Computed values

With RPA@r2SCAN, we obtain for CoRhSi4 (space group I422) an energy of mixing from CoSi2 and RhSi2 in the I4/mcm structure of 22.82 meV/atom.